- interstitial O in non-crystalline InGaZnO4, at a site where it rests at charge 0 as a peroxide ion, with O bonded to In at 2.12 Å, In at 2.16 Å, and O bonded to In at 2.11 Å: r²SCAN (remark: a learned potential made the glass; not checked against measurements, and a related check on crystals missed; a single hole may be bound too weakly; one site in one model) (0/1−) CTL below the CBM 1.08 eV, (1−/2−) CTL below the CBM 0.67 eV, (0/1−) CTL above the VBM 0.37 eV, (1−/2−) CTL above the VBM 0.78 eV